{"formula": "(102)-oriented BaLa2O5Zn surface", "sg": "I4/mcm, tetragonal", "xc": "r²SCAN+rVV10", "surface energy [J/m2]": 1.19}
{"formula": "CaPd4Sn2", "sg": "P42/mnm", "case": "(211) surface", "xc": "r2SCAN meta-GGA", "surface energy [J/m2]": 1.03}
{"formula": "Pt6B", "sg": "C2/c", "xc": "r2SCAN meta-GGA", "net magnetization [μ_B/atom]": 0.00}
{"formula": "(110)-oriented RhV surface", "sg": "Cmmm, orthorhombic", "xc": "RPA, on RPBE's structures", "RPA adsorption energy of CO [eV]": -1.33}